{"formula": "trigonal Sc2Ge2Te5", "sg": "P-3m1", "xc": "rev-vdW-DF2", "lattice constant a [Å]": 4.169, "length of lattice vector c [Å]": 17.06, "volumetric mass density [g/cm3]": 5.646, "average nearest-neighbor distance [Å]": 2.916}
{"formula": "orthorhombic MnFePtNi intermetallic", "sg": "Pmmm", "case": "-2.4% (001) biaxial strain", "xc": "GGA-PBEsol", "lattice constant a [Å]": 3.551, "unit-cell parameter b [Å]": 3.573, "length of lattice vector c [Å]": 3.767, "volumetric mass density [g/cm3]": 12.67, "average nearest-neighbor distance [Å]": 2.519, "min. Pt–1NN distance [Å]": 2.519}
{"formula": "tetragonal yttrium orthotantalate", "sg": "P-4m2", "case": "under 6 GPa", "xc": "GGA-PBEsol", "lattice constant a [Å]": 3.528, "length of lattice vector c [Å]": 5.244, "volumetric mass density [g/cm3]": 8.495, "average nearest-neighbor distance [Å]": 2.094, "min. Ta–1NN distance [Å]": 2.025, "longest Ta–X distance (X = first-shell neighbor) [Å]": 2.233, "experiment": "YTaO4 (phase not stated) at ambient pressure: density 7.5 g/cm³ (Nb-activated phosphor)"}
{"formula": "orthorhombic ScCuSTe", "sg": "Pmm2", "case": "[001] axis strained uniaxially by -1%", "xc": "r²SCAN", "lattice constant a [Å]": 4.041, "unit-cell parameter b [Å]": 4.817, "length of lattice vector c [Å]": 4.445, "volumetric mass density [g/cm3]": 5.146, "average nearest-neighbor distance [Å]": 2.460, "min. S–1NN distance [Å]": 2.327}
{"formula": "rhombohedral ordered Sn0.5Ge0.25Si0.25", "sg": "R3m", "xc": "GGA-PBE", "lattice constant a [Å]": 4.311, "length of lattice vector c [Å]": 21.67, "volumetric mass density [g/cm3]": 4.830, "average nearest-neighbor distance [Å]": 2.617}
{"formula": "W3Ge2Si4", "sg": "Fmm2", "xc": "r²SCAN", "lattice constant a [Å]": 4.600, "unit-cell parameter b [Å]": 13.79, "length of lattice vector c [Å]": 7.925, "volumetric mass density [g/cm3]": 10.69, "average nearest-neighbor distance [Å]": 2.600}
{"formula": "rhombohedral titanium monoaluminide", "sg": "R-3m", "xc": "GGA-PBEsol", "lattice constant a [Å]": 2.849, "length of lattice vector c [Å]": 13.92, "volumetric mass density [g/cm3]": 3.811, "average nearest-neighbor distance [Å]": 2.844, "experiment": "TiAl (P4/mmm): density 3.9 g/cm³"}
{"formula": "KLaSnNbO6", "sg": "F-43m", "case": "at 2.5 GPa", "xc": "GGA-PBEsol", "lattice constant a [Å]": 8.037, "volumetric mass density [g/cm3]": 6.214, "average nearest-neighbor distance [Å]": 2.166, "average Sn-site bond length (6 nearest neighbors) [Å]": 2.025}